Computed values

With r2SCAN+rVV10, we obtain for a top Ti atom (originally bonded to 5 O) carrying 3 dmae (the surface has 3 H on its O atoms; dmae = 2-dimethylaminoethoxide) on clean rutile TiO2(110) surface (in-plane supercell area: 1.15 nm2) (remark: a state may be metastable; crowded by its periodic images; sensitive to the slab's thickness) a Bader charge of the Ti atom of 2.31 e, a sum of the Bader charges of the ligands of -1.53 e, an outward displacement Δz of the titanium atom of 2.18 angstrom, a minimum Ti-surface bond length of 1.98 angstrom and a number of remaining Ti–surface bonds of 3.